Simulation summary

With GFN1-xTB (tight binding), we obtain for Ge5 Si4 Sn1 [R3m] (remark: doubtful: the gap is so narrow that the bands may be crossed or inverted) a computed smallest direct gap of 0.688 eV.